Calculated properties

crystal, symmetry, case, theory, remark, result, experimental value
WMo3Se6Te2, P-6m2, "Sb substituting for Te, 1 in 6", rVV10, -, substitutional energy 0.94 eV, -
MnSnSe4, #12, "freestanding sheet, thickness 1 layer", HSE06 hybrid DFT, -, magnetic moment 0.50 Bohr magnetons per atom, -
In3Se4, C2/m, "(110) surface, 7.6 Å film", HSE03, -, calculated energy gap 0.00 eV, "In3Se4 (phase not stated): optical gap = 0.55 eV (approximate, self-doped n-type)"
Cu2ZnSnS4 (copper zinc tin sulphide), #31, "substitutional Se impurity at the S site (site 1 of 3), 1 in every 16 substituted", HSE06 hybrid DFT, doubtful, calculated maximum gap around the Fermi energy 1.176 eV, -
MgV2Se4, C2/m, "(010) surface, 8.5 Å film", DFT-LDA, -, D(E) averaged from about 0.2 eV below to about 0.2 eV above EF 0.586 states/eV per atom, -
ZrOsAs, #189, "(10-10) slab, 22.7 Å thick film", r2SCAN meta-GGA, -, electron work function 3.77 eV, -
beta-tungsten monoboride, #63, "(100) slab, 4.7 Å thick film", DFT-LDA, -, electron work function 4.60 eV, -
Nb3Al2, #127, "(100) slab, 17.4 Å thick film", r²SCAN+SOC, -, D(E) averaged from about 0.2 eV below to about 0.2 eV above EF 0.579 states/eV per atom, -